Computed values

| compound | symmetry | functional | Θ_D (elastic) [K] |
|---|---|---|---|
| Sc₂CN | P4/mmm | MACE-MPA-0 (machine-learned potential) | 730.5 |
| Ga₄CdZnO₈ | F4̄3m | DFT (LDA) | 494.0 |
| InMgPO₅ | P2₁/c | MACE-MPA-0 (machine-learned potential) | 334.9 |
| L12 Ni₃Cu | - | MACE-MPA-0 (machine-learned potential) | 450.2 |
| HgCd₄Se₅ | Imm2 | Stillinger-Weber (force field) | 233.3 |
| Bi₂Ba₂O₂Se₃ | C2/m | DFT-PBEsol | 206.3 |
| KNaBiNbO6 | F-43m | MACE-MPA-0+D3(BJ) (machine-learned potential) | 514.6 |
| Ca₂Cs₂BrCl₅ | I4/mmm | PET-OMat-S+D3(BJ) (machine-learned potential) | 219.2 |